Q: What does DFT (LDA) give for NiPd3InBi (P3m1, no. 156)?
A: The density of states within about 0.2 eV of the Fermi level is 0.579 states/eV per atom.

Task: estimate the v2-sregTM result for HfRh5 (Cmmm) (+1% biaxial strain in the (001) plane).
Answer: density of states within about 0.2 eV of the Fermi level 1.150 states/eV per atom

Q: What does DFT (LDA) give for CaCuAs (I41md, no. 109)?
A: The density of states within about 0.2 eV of the Fermi level is 0.302 states/eV per atom.

Task: estimate the DFT-r2SCAN result for TaCoNi (Cmcm, no. 63).
Answer: density of states within about 0.2 eV of the Fermi level 0.716 states/eV per atom

Q: What does AM05 give for As2Sb2Se3Te3 (Imm2, no. 44)?
A: The density of states within about 0.2 eV of the Fermi level is 0.529 states/eV per atom.

Task: estimate the MS-PBEl result for tungsten digermanide (WGe2) (I4/mmm, no. 139) (biaxially strained by +1.2% in the (110) plane).
Answer: density of states within about 0.2 eV of the Fermi level 0.286 states/eV per atom and mean Fermi velocity 4.556 10⁵ m/s

Q: What does AM05 give for CoNi2Ga (P4/mmm) (-2% biaxial strain in the (001) plane)?
A: The density of states within about 0.2 eV of the Fermi level is 1.071 states/eV per atom, the mean Fermi velocity is 2.169 10⁵ m/s, the spin polarisation near the Fermi level is -56.56 %, the largest spin moment on one atom is 1.098 μB, the energy relative to the unstrained cell is 7.200 meV/atom and the mean in-plane stress, positive in tension is -5.380 GPa.

Task: estimate the PBEsol+SOC result for Mn2CoSn3 (Cmmm, no. 65).
Answer: density of states within about 0.2 eV of the Fermi level 0.718 states/eV per atom, largest spin moment on one atom 2.201 μB and largest orbital moment on one atom, in size 0.049 μB

Task: estimate the r2SCAN+rVV10 result for zirconium tritelluride (ZrTe3) (P21/m, no. 11).
Answer: density of states within about 0.2 eV of the Fermi level 0.303 states/eV per atom

Q: What does SG4 give for Hf2Ti4NiSb (Pm, no. 6)?
A: The density of states within about 0.2 eV of the Fermi level is 0.972 states/eV per atom.

Task: estimate the TM result for Ta2ZnC (R-3m, no. 166).
Answer: density of states within about 0.2 eV of the Fermi level 0.293 states/eV per atom and mean Fermi velocity 3.680 10⁵ m/s

Q: What does optB88-vdW give for Ni3Au2Ga2 (R-3m, no. 166)?
A: The density of states within about 0.2 eV of the Fermi level is 0.540 states/eV per atom.

Q: What does DFT-PBEsol give for NiAs-type scandium monotelluride (P63/mmc, no. 194) (applied [1-100]–[11-20] shear of +0.75%)?
A: The density of states within about 0.2 eV of the Fermi level is 0.791 states/eV per atom, the energy relative to the unstrained cell is 0.149 meV/atom and the shear stress is 0.238 GPa.

Q: What does DFT-r2SCAN give for Al3NbMo4 (P4/mmm, no. 123) (biaxially strained by -1% in the (100) plane)?
A: The density of states within about 0.2 eV of the Fermi level is 0.555 states/eV per atom, the energy relative to the unstrained cell is 4.512 meV/atom and the mean in-plane stress, positive in tension is -4.373 GPa.

Task: estimate the DFT-r2SCAN result for B19 VPt (Pmma, no. 51) (+2.4% axial strain in the [100] direction) (remark: doubtful: the average over energy may be far from the value at the Fermi level itself, and can even change the other way).
Answer: density of states within about 0.2 eV of the Fermi level 0.986 states/eV per atom

Task: estimate the DFT-PBEsol result for Hf2Co6C (Fm-3m, no. 225) (moments aligned ferromagnetically).
Answer: density of states within about 0.2 eV of the Fermi level 0.552 states/eV per atom, spin polarisation near the Fermi level -32.57 % and largest spin moment on one atom 0.365 μB

Task: estimate the DFT-r2SCAN result for ZrPd3 (Pm-3m, no. 221) (in the YPd3 lattice).
Answer: density of states within about 0.2 eV of the Fermi level 0.555 states/eV per atom, mean Fermi velocity 2.146 10⁵ m/s, Poisson's ratio (Hill average) 0.294, longitudinal speed of sound in a polycrystal 4.620 km/s, transverse speed of sound in a polycrystal 2.495 km/s and elastic Debye temperature 321.0 K

Task: estimate the revTPSS result for Y3C (R-3m, no. 166).
Answer: density of states within about 0.2 eV of the Fermi level 1.156 states/eV per atom and mean Fermi velocity 1.799 10⁵ m/s

As measured, unstrained MnAl (τ, P4/mmm) has an ordered moment of 1.94 μB (for Mn).
Q: What does DFT-HSE06 give for manganese aluminum (MnAl) (Pm-3m, no. 221) (biaxially strained by +0.5% in the (110) plane)?
A: The density of states within about 0.2 eV of the Fermi level is 0.299 states/eV per atom, the spin polarisation near the Fermi level is -45.40 % and the largest spin moment on one atom is 3.761 μB.

Q: What does WC give for VRe (P21/m, no. 11)?
A: The density of states within about 0.2 eV of the Fermi level is 0.598 states/eV per atom and the mean Fermi velocity is 5.261 10⁵ m/s.

Task: estimate the MS2 result for cobalt monogermanide (CoGe) (P63/mmc, no. 194).
Answer: density of states within about 0.2 eV of the Fermi level 0.469 states/eV per atom

Task: estimate the DFT (LDA) result for PtZn2Ge (P63/mmc) (+1.5% biaxial strain in the (0001) plane).
Answer: density of states within about 0.2 eV of the Fermi level 0.173 states/eV per atom

Task: estimate the DFT-PBEsol result for ScPt5Sb (P4/mmm) (at 3 GPa).
Answer: density of states within about 0.2 eV of the Fermi level 0.156 states/eV per atom

Task: estimate the DFT-PBEsol result for Ti4CoCu3 (I4mm, no. 107).
Answer: density of states within about 0.2 eV of the Fermi level 0.843 states/eV per atom